DFT results

According to DFT-PBE, a 2D sheet of Sn2S3Se (remark: doubtful) has an electron band mass of 0.37 m₀.

At the DFT-PBE level, PbSnCs2Cl3Br3 in Pm (at 3 gigapascals) shows an electron band mass of 0.19 m₀.

According to DFT-r2SCAN, cubic BiLi3 (under uniaxial strain of -0.75% in the [111] direction) has an electron band mass of 0.33 m₀.

According to DFT-PBEsol, SnGeO4 in P-421m (+3% shear strain between [001] and [110]) has an electron band mass of 0.19 m₀.

At the PBEsol+D3 level, a 2D sheet of Al4TeSe2S (uniaxial strain ε_yy = +4%, y in-plane and ⊥ shortest lattice vector) shows an electron band mass of 0.52 m₀.

According to SCAN, BaPbTi2O6 in Amm2 has an electron band mass of 0.82 m₀.

According to LAK, cubic AlLaO3 ((111) plane strained biaxially by +4.5%) has an electron band mass of 0.59 m₀.

At the DFT-PBE level, Mg7SeTe6 in R-3m shows an electron band mass of 0.22 m₀.

According to DFT-r2SCAN, Zn3CaO4 in Amm2 ((010) plane strained biaxially by +1%) has an electron band mass of 0.26 m₀.

According to DFT-PBEsol, ZnCdSi2O6 in R3 (+3% strain along [1-100], no Poisson relaxation) has an electron band mass of 0.30 m₀.

According to mBJ, sinoite (Si2N2O) has an electron band mass of 0.48 m₀.

According to rSCAN, Ga3Y2N5 in I4/mmm has an electron band mass of 0.29 m₀.

At the DFT-PBEsol level, WBa3O6 in Fm-3m shows an electron band mass of 0.65 m₀.

According to rev-vdW-DF2, Pb4SSe3 in Pmm2 (remark: doubtful: the gap is so narrow that the bands may be inverted) has an electron band mass of 0.13 m₀.

According to DFT-r2SCAN, LuLaSi2O7 in C2 (applied [100]–[010] shear of +6.75%) has an electron band mass of 0.56 m₀.

At the LAK level, ScCsRb2F6 in I4/m ((110) plane strained biaxially by -2.4%) shows an electron band mass of 0.51 m₀.